Simulation summary

We ran DFT-r2SCAN on rhombohedral Mg4ScNb3N8 (R-3m) and found that its 3d orbital population per Sc atom (occupied states) is 1.5, its DOS-weighted average of E − EF over occupied Sc 3d states is -4.35 eV, its 4d orbital population per Nb atom (occupied states) is 3.1, its DOS-weighted average of E − EF over occupied Nb 4d states is -4.88 eV, its 2p orbital population per N atom (occupied states) is 4.4 and its DOS-weighted average of E − EF over occupied N 2p states is -4.36 eV.
When rhombohedral K2SrZn3F12 (R-3m) is calculated with DFT-HSE06, the largest sphere-integrated Zn moment magnitude is 0.21 Bohr magnetons and the largest sphere-integrated F moment magnitude is 0.16 Bohr magnetons.
We ran DFT-r2SCAN on tetragonal MnIrPtGa (I-4m2) and found that its ε″ (interband, 0.5 eV) is 4.4, its ε″ (interband, 0.75 eV) is 13, its ε″ (interband, 1 eV) is 44, its ε″ (interband, 1.25 eV) is 50, its ε″ (interband, 1.5 eV) is 30 and its ε″ (interband, 2 eV) is 30.
When monoclinic Cu8Ge3 (C2/m) is calculated with DFT-r2SCAN, the real part of the dielectric function at 633 nm is -16 and the ε2 at 633 nm is 13.
We ran DFT-r2SCAN on cubic Hf3Sn (Pm-3m) and found that its ε″ (interband, 0.5 eV) is 65, its ε″ (interband, 0.75 eV) is 49, its ε″ (interband, 1 eV) is 43, its ε″ (interband, 1.25 eV) is 41, its ε″ (interband, 1.5 eV) is 30 and its ε″ (interband, 2 eV) is 14.
We ran r2SCAN+rVV10 on rhombohedral RbScIn2Br6 (R-3) and found that its n-type DOS effective mass is 6.7 m₀, its effective density of states at the conduction band edge at room temperature is 4.4e+20 cm^-3, its energy separation between the two lowest conduction bands is 0.00 eV, its valence-band hole effective mass is 3.0 m₀, its hole DOS mass mdh is 3.4 m₀ and its NV (300 K) is 1.5e+20 cm^-3.
We ran r2SCAN+rVV10 on rhombohedral Tl2Cd(CO3)2 (R-3m) and found that its volume per atom is 14.3 Å^3/atom.
When orthorhombic Y5Sb4S (Immm) is calculated with r2SCAN+rVV10, the ε″ (interband, 3 eV) is 10 and the ε″ (interband, 5 eV) is 9.4.
When orthorhombic Rb2Cr2O(AsO4)2 (Pnma) is calculated with r2SCAN+U, the depth of the opposite-spin VBM below the overall VBM is 0.12 eV and the onset of opposite-spin states above the bottom of the conduction band is 0.04 eV.
We ran DFT-r2SCAN on orthorhombic TiNiRuIr (Pmmm) and found that its position of the reflectivity dip is 730 nm and its reflectivity at the dip wavelength is 61 %.
We ran DFT-r2SCAN on orthorhombic LuPdGa (Pnma) and found that its absorption cross section per unit volume of a small sphere in water from 400 to 700 nm is 24 μm²/μm³ and its absorption cross section per unit volume of a small sphere in water from 700 to 1350 nm is 5.7 μm²/μm³.
We ran DFT-r2SCAN on monoclinic BaMg11Ag (C2/m) and found that its D(EF) is 0.45 per eV per atom.